DFT results

Li2Sn2O5 in Ccc2 | HSE06@PBE | computed smallest direct gap: 3.584 eV
InGaAlN3 in Cm, +2.4% biaxial strain in the (010) plane, other dimensions held | revPBE | computed smallest direct gap: 0.955 eV
In2GaAlS6 in P-6m2 | GW (G0W0@PBE) | computed smallest direct gap: 0.903 eV
ScBN2 in Pna21 | GGA-PBE | computed smallest direct gap: 1.915 eV